When TiCuGe (P-62m) (on the lattice of TiPdGe) is calculated with LAK, the N(E) within ~0.2 eV of EF is 0.934 states/eV per atom. When CrB-type TaB is calculated with WC, the N(E) within ~0.2 eV of EF is 0.212 states/eV per atom and the mean Fermi velocity ⟨vF⟩ is 6.551 10⁵ m/s. When PdRuTi4 (P4/mmm) (-3% biaxial strain parallel to (001), zero out-of-plane strain) is calculated with MS-PBEl (remark: doubtful: the average over energy may be far from the value at the Fermi level itself, and can even change the other way), the N(E) within ~0.2 eV of EF is 0.642 states/eV per atom. We ran BEEF-vdW on SnHfTe4 (C2/m) (remark: doubtful) and found that its N(E) within ~0.2 eV of EF is 0.497 states/eV per atom. We ran TM on AgPdZr (P4/nmm) and found that its N(E) within ~0.2 eV of EF is 0.638 states/eV per atom. We ran r2SCAN+D3(BJ) on CdSn3O4 (Amm2) (+1% biaxial strain in the (001) plane) and found that its N(E) within ~0.2 eV of EF is 0.026 states/eV per atom, its strain energy is 1.703 meV/atom and its half-trace of the in-plane stress tensor (compression negative) is 1.580 GPa. When Zr4Si2CN (P-3m1) (biaxial ε∥ = -0.75%, (0001) plane) is calculated with HSE06 hybrid DFT, the N(E) within ~0.2 eV of EF is 0.287 states/eV per atom, the strain energy is 1.511 meV/atom and the half-trace of the in-plane stress tensor (compression negative) is -2.070 GPa. We ran r2SCAN meta-GGA on Al3NiPtCu (P4mm) and found that its N(E) within ~0.2 eV of EF is 0.277 states/eV per atom. When TaW2 (Cmmm) is calculated with r2SCAN meta-GGA, the N(E) within ~0.2 eV of EF is 0.415 states/eV per atom. When AgBaO2 (P4/mmm) is calculated with r2SCAN meta-GGA, the N(E) within ~0.2 eV of EF is 0.152 states/eV per atom and the mean Fermi velocity ⟨vF⟩ is 8.610 10⁵ m/s. When Cu3Ca2Sb (R-3m) is calculated with r2SCAN+D3(BJ), the N(E) within ~0.2 eV of EF is 0.449 states/eV per atom. We ran rev-vdW-DF2 on Zn4HfMg (P6/mmm) and found that its N(E) within ~0.2 eV of EF is 0.293 states/eV per atom.